Relaxed structures from a DFT study of chd adsorbed on Rh(111) precovered with 1.9 (Cp) per nm²

They can include metastable forms and reference structures, such as a clean host or a free molecule. Learned potentials proposed many of the starting structures, and made any amorphous part.

A slab (C21H23Rh100), relaxed in rev-vdW-DF2 with the first 50 atoms held:
144
Lattice="13.4753 0 0 -6.7377 11.67 0 0 0 25" pbc="T T F"
Rh 0 1.556 6
Rh 2.695 1.556 6
Rh 5.39 1.556 6
Rh 8.085 1.556 6
Rh 10.78 1.556 6
Rh -1.347 3.89 6
Rh 1.348 3.89 6
Rh 4.043 3.89 6
Rh 6.738 3.89 6
Rh 9.433 3.89 6
Rh -2.695 6.224 6
Rh 0 6.224 6
Rh 2.695 6.224 6
Rh 5.39 6.224 6
Rh 8.085 6.224 6
Rh -4.043 8.558 6
Rh -1.347 8.558 6
Rh 1.348 8.558 6
Rh 4.043 8.558 6
Rh 6.738 8.558 6
Rh -5.39 10.892 6
Rh -2.695 10.892 6
Rh 0 10.892 6
Rh 2.695 10.892 6
Rh 5.39 10.892 6
Rh 1.348 0.778 8.2
Rh 4.043 0.778 8.2
Rh 6.738 0.778 8.2
Rh 9.433 0.778 8.2
Rh 12.128 0.778 8.2
Rh 0 3.112 8.2
Rh 2.695 3.112 8.2
Rh 5.39 3.112 8.2
Rh 8.085 3.112 8.2
Rh 10.78 3.112 8.2
Rh -1.347 5.446 8.2
Rh 1.348 5.446 8.2
Rh 4.043 5.446 8.2
Rh 6.738 5.446 8.2
Rh 9.433 5.446 8.2
Rh -2.695 7.78 8.2
Rh 0 7.78 8.2
Rh 2.695 7.78 8.2
Rh 5.39 7.78 8.2
Rh 8.085 7.78 8.2
Rh -4.043 10.114 8.2
Rh -1.347 10.114 8.2
Rh 1.348 10.114 8.2
Rh 4.043 10.114 8.2
Rh 6.738 10.114 8.2
Rh -6.737 11.667 10.338
Rh 2.699 0.008 10.372
Rh 5.393 0.021 10.371
Rh 8.085 0.012 10.357
Rh 10.78 0.006 10.37
Rh 1.358 2.328 10.366
Rh 4.046 2.337 10.375
Rh 6.736 2.338 10.392
Rh 9.433 2.333 10.374
Rh 12.116 2.33 10.368
Rh -0.007 4.675 10.386
Rh 2.703 4.666 10.362
Rh 5.391 4.671 10.397
Rh 8.087 4.662 10.393
Rh 10.762 4.662 10.371
Rh -1.345 7.002 10.365
Rh 1.331 7.001 10.399
Rh 4.055 6.986 10.376
Rh 6.738 6.997 10.375
Rh 9.429 6.994 10.364
Rh -2.688 9.337 10.371
Rh 0.006 9.341 10.36
Rh 2.694 9.332 10.373
Rh 5.4 9.324 10.37
Rh 8.079 9.331 10.372
Rh 0 1.531 12.505
Rh -1.337 3.88 12.497
Rh 1.325 3.882 12.495
Rh 6.737 3.889 12.494
Rh -2.71 6.228 12.511
Rh 2.694 6.226 12.517
Rh -4.013 8.578 12.503
Rh 4.018 8.569 12.504
Rh -5.405 10.899 12.512
Rh -2.692 10.864 12.502
Rh 0.003 10.906 12.5
Rh 2.701 10.864 12.502
Rh 5.408 10.897 12.507
Rh 8.091 1.534 12.6
Rh 4.019 3.895 12.605
Rh 8.106 6.243 12.592
Rh -1.325 8.563 12.607
Rh 2.663 1.54 12.695
Rh 5.386 1.549 12.708
Rh 10.802 1.525 12.689
Rh 9.444 3.89 12.716
Rh -0.011 6.183 12.727
Rh 5.388 6.233 12.72
Rh 1.346 8.594 12.651
Rh 6.75 8.591 12.695
C 8.619 1.774 14.638
C 3.975 3.312 14.642
H 2.431 6.189 14.624
C 7.659 6.573 14.633
C -0.66 8.284 14.617
C 3.244 1.05 14.727
C 4.721 1.052 14.729
C 9.978 1.192 14.688
C 10.947 2.253 14.725
C 2.799 2.417 14.696
C 5.158 2.422 14.701
C 8.808 3.241 14.706
C 10.215 3.536 14.733
C 6.3 5.99 14.701
C -0.823 6.837 14.701
C 5.332 7.052 14.743
C 7.469 8.039 14.691
C 6.064 8.333 14.737
C 0.746 8.762 14.677
C 0.286 5.949 14.85
H -1.836 6.458 14.891
H 0.8 9.84 14.911
H 10.166 0.178 15.047
H 8.25 8.714 15.044
H 2.659 0.216 15.118
H 5.303 0.225 15.141
H 11.96 2.153 15.116
H 1.826 2.751 15.061
H 6.114 2.755 15.103
H 8.049 3.906 15.116
H 0.048 4.912 15.115
H 6.113 4.995 15.103
H -1.44 8.891 15.107
H 5.634 9.256 15.13
H 7.815 1.295 15.21
H 3.962 4.244 15.219
H 10.643 4.444 15.163
H 8.482 6.121 15.2
H 4.338 6.957 15.179
C 1.618 6.455 15.357
C 1.634 7.961 15.624
H 2.664 8.351 15.599
H 1.891 5.898 16.274
H 1.255 8.134 16.654

A slab (C21H23Rh100), relaxed in rev-vdW-DF2 with the first 50 atoms held:
144
Lattice="13.4753 0 0 -6.7377 11.67 0 0 0 25" pbc="T T F"
Rh 0 1.556 6
Rh 2.695 1.556 6
Rh 5.39 1.556 6
Rh 8.085 1.556 6
Rh 10.78 1.556 6
Rh -1.347 3.89 6
Rh 1.348 3.89 6
Rh 4.043 3.89 6
Rh 6.738 3.89 6
Rh 9.433 3.89 6
Rh -2.695 6.224 6
Rh 0 6.224 6
Rh 2.695 6.224 6
Rh 5.39 6.224 6
Rh 8.085 6.224 6
Rh -4.043 8.558 6
Rh -1.347 8.558 6
Rh 1.348 8.558 6
Rh 4.043 8.558 6
Rh 6.738 8.558 6
Rh -5.39 10.892 6
Rh -2.695 10.892 6
Rh 0 10.892 6
Rh 2.695 10.892 6
Rh 5.39 10.892 6
Rh 1.348 0.778 8.2
Rh 4.043 0.778 8.2
Rh 6.738 0.778 8.2
Rh 9.433 0.778 8.2
Rh 12.128 0.778 8.2
Rh 0 3.112 8.2
Rh 2.695 3.112 8.2
Rh 5.39 3.112 8.2
Rh 8.085 3.112 8.2
Rh 10.78 3.112 8.2
Rh -1.347 5.446 8.2
Rh 1.348 5.446 8.2
Rh 4.043 5.446 8.2
Rh 6.738 5.446 8.2
Rh 9.433 5.446 8.2
Rh -2.695 7.78 8.2
Rh 0 7.78 8.2
Rh 2.695 7.78 8.2
Rh 5.39 7.78 8.2
Rh 8.085 7.78 8.2
Rh -4.043 10.114 8.2
Rh -1.347 10.114 8.2
Rh 1.348 10.114 8.2
Rh 4.043 10.114 8.2
Rh 6.738 10.114 8.2
Rh -4.039 6.997 10.342
Rh 2.697 0.002 10.368
Rh 5.395 0.007 10.375
Rh 1.354 2.326 10.363
Rh 4.039 2.343 10.384
Rh 6.728 2.329 10.359
Rh 9.436 2.333 10.381
Rh 12.122 2.337 10.376
Rh -2.69 4.658 10.374
Rh -0.005 4.663 10.387
Rh 2.711 4.663 10.378
Rh 5.386 4.674 10.369
Rh 8.091 4.651 10.381
Rh -1.347 7.015 10.372
Rh 1.349 7.014 10.373
Rh 4.041 7.014 10.353
Rh 6.739 7.013 10.37
Rh -2.683 9.334 10.366
Rh 0.003 9.336 10.374
Rh 2.694 9.332 10.392
Rh 5.389 9.338 10.373
Rh 8.075 9.333 10.37
Rh 1.347 11.665 10.369
Rh 4.047 11.664 10.391
Rh 6.72 11.667 10.371
Rh 0.025 1.551 12.507
Rh 8.052 1.552 12.517
Rh 1.35 3.894 12.513
Rh 6.745 3.903 12.508
Rh -2.71 6.248 12.507
Rh 0.011 6.208 12.5
Rh 2.701 6.238 12.509
Rh 5.397 6.218 12.496
Rh 8.089 6.228 12.506
Rh -4.043 8.533 12.505
Rh -5.375 10.899 12.502
Rh -2.726 10.877 12.491
Rh 2.689 10.922 12.499
Rh 2.688 1.524 12.648
Rh 5.358 1.561 12.609
Rh 10.772 1.563 12.594
Rh 4.05 8.536 12.597
Rh 0.002 10.912 12.596
Rh -1.326 3.901 12.704
Rh 4.041 3.939 12.723
Rh 9.408 3.907 12.71
Rh 6.764 8.542 12.693
Rh -1.374 8.556 12.698
Rh 1.348 8.555 12.706
Rh 5.391 10.897 12.7
C 4.695 1.851 14.62
C 10.755 2.138 14.637
H 1.553 3.896 14.63
C 4.585 8.768 14.635
C -0.009 10.343 14.634
C 3.291 1.353 14.669
C -1.528 3.008 14.694
C 9.589 3.045 14.705
C 4.834 3.302 14.702
C -1.946 4.383 14.724
C 10.05 4.406 14.73
C -0.805 8.106 14.73
C 0.673 8.067 14.733
C 5.96 8.228 14.696
C 6.895 9.32 14.724
C 1.147 9.424 14.7
C -1.211 9.485 14.688
C 4.729 10.239 14.69
C 6.125 10.581 14.726
C 3.707 4.17 14.841
H 3.251 0.276 14.907
H 5.836 3.706 14.899
H 5.466 1.267 15.147
H -0.568 2.656 15.074
H 8.619 2.718 15.085
H -1.346 5.188 15.148
H 3.927 5.212 15.101
H 9.48 5.244 15.133
H 1.233 7.223 15.141
H 6.18 7.225 15.068
H -1.416 7.306 15.149
H 7.912 9.255 15.113
H 2.107 9.742 15.102
H -2.174 9.846 15.055
H 3.935 10.883 15.07
H 6.527 11.506 15.144
H 10.742 1.208 15.215
H 3.791 8.271 15.204
H 0.023 11.28 15.201
C 2.382 3.646 15.351
H 1.367 1.738 15.601
C 2.393 2.14 15.62
H 2.107 4.198 16.27
H 2.778 1.972 16.648

A slab (C21H23Rh100), relaxed in rev-vdW-DF2 with the first 50 atoms held:
144
Lattice="13.4753 0 0 -6.7377 11.67 0 0 0 25" pbc="T T F"
Rh 0 1.556 6
Rh 2.695 1.556 6
Rh 5.39 1.556 6
Rh 8.085 1.556 6
Rh 10.78 1.556 6
Rh -1.347 3.89 6
Rh 1.348 3.89 6
Rh 4.043 3.89 6
Rh 6.738 3.89 6
Rh 9.433 3.89 6
Rh -2.695 6.224 6
Rh 0 6.224 6
Rh 2.695 6.224 6
Rh 5.39 6.224 6
Rh 8.085 6.224 6
Rh -4.043 8.558 6
Rh -1.347 8.558 6
Rh 1.348 8.558 6
Rh 4.043 8.558 6
Rh 6.738 8.558 6
Rh -5.39 10.892 6
Rh -2.695 10.892 6
Rh 0 10.892 6
Rh 2.695 10.892 6
Rh 5.39 10.892 6
Rh 1.348 0.778 8.2
Rh 4.043 0.778 8.2
Rh 6.738 0.778 8.2
Rh 9.433 0.778 8.2
Rh 12.128 0.778 8.2
Rh 0 3.112 8.2
Rh 2.695 3.112 8.2
Rh 5.39 3.112 8.2
Rh 8.085 3.112 8.2
Rh 10.78 3.112 8.2
Rh -1.347 5.446 8.2
Rh 1.348 5.446 8.2
Rh 4.043 5.446 8.2
Rh 6.738 5.446 8.2
Rh 9.433 5.446 8.2
Rh -2.695 7.78 8.2
Rh 0 7.78 8.2
Rh 2.695 7.78 8.2
Rh 5.39 7.78 8.2
Rh 8.085 7.78 8.2
Rh -4.043 10.114 8.2
Rh -1.347 10.114 8.2
Rh 1.348 10.114 8.2
Rh 4.043 10.114 8.2
Rh 6.738 10.114 8.2
Rh 5.388 0.001 10.367
Rh 8.095 0.004 10.366
Rh 10.766 0.006 10.376
Rh -1.341 2.344 10.378
Rh 1.358 2.327 10.356
Rh 4.03 2.335 10.383
Rh 6.735 2.343 10.358
Rh 9.433 2.357 10.366
Rh -2.69 4.67 10.371
Rh 0.001 4.659 10.379
Rh 2.714 4.665 10.375
Rh 5.389 4.668 10.376
Rh 8.09 4.661 10.386
Rh -4.042 7 10.369
Rh -1.352 7 10.362
Rh 1.351 7.01 10.387
Rh 4.055 6.999 10.392
Rh 6.727 6.994 10.384
Rh -5.396 9.349 10.384
Rh -2.696 9.347 10.367
Rh 0.013 9.326 10.367
Rh 2.695 9.336 10.373
Rh 5.379 9.327 10.355
Rh -4.049 11.663 10.383
Rh 6.737 11.662 10.363
Rh 5.411 1.536 12.49
Rh -0.001 1.56 12.503
Rh 8.085 1.573 12.504
Rh 10.779 1.552 12.5
Rh 1.353 3.868 12.513
Rh 0.015 6.232 12.513
Rh 2.67 6.207 12.502
Rh 8.085 6.257 12.497
Rh -4.039 8.554 12.517
Rh -1.356 8.561 12.51
Rh 6.712 8.553 12.518
Rh -0.019 10.904 12.501
Rh 5.388 10.906 12.493
Rh 2.693 1.511 12.62
Rh 6.749 3.88 12.577
Rh -2.681 6.249 12.605
Rh 4.048 8.587 12.604
Rh -2.67 10.897 12.634
Rh -1.317 3.888 12.699
Rh 4.031 3.861 12.685
Rh 9.439 3.898 12.705
Rh 5.384 6.228 12.736
Rh 1.333 8.553 12.706
Rh -5.44 10.855 12.72
Rh 2.686 10.933 12.684
C 2.773 0.756 14.628
C 6.308 4.118 14.624
C -2.616 5.685 14.64
H -4.179 8.677 14.602
C 3.55 8.981 14.637
C 1.446 0.154 14.709
C -1.921 3.415 14.733
C 10.077 3.442 14.736
C 4.978 3.483 14.664
C 3.964 4.499 14.736
C -1.452 4.774 14.696
C 9.665 4.819 14.699
C 6.064 5.576 14.715
C 2.21 8.349 14.702
C 1.204 9.377 14.72
C 3.31 10.439 14.691
C 1.893 10.683 14.708
C -2.834 11.457 14.669
C 4.647 5.805 14.757
C -5.483 10.414 14.832
H 4.861 0.278 14.913
H 0.599 0.822 14.913
H 4.848 2.458 15.011
H -1.354 2.575 15.136
H -0.476 5.096 15.064
H 8.716 5.185 15.085
H 6.799 6.278 15.115
H 2.049 7.342 15.091
H 0.2 9.252 15.128
H 6.979 10.082 15.087
H 4.058 11.137 15.073
H 1.423 11.592 15.086
H 2.884 1.716 15.158
H 9.483 2.626 15.151
H 7.132 3.655 15.177
H 2.965 4.356 15.153
H -2.596 6.628 15.198
H 4.187 6.678 15.208
H 4.388 8.579 15.218
C -4.37 9.519 15.328
H -2.211 9.571 15.55
C -3.065 10.267 15.599
H -4.711 8.995 16.241
H -3.097 10.663 16.636
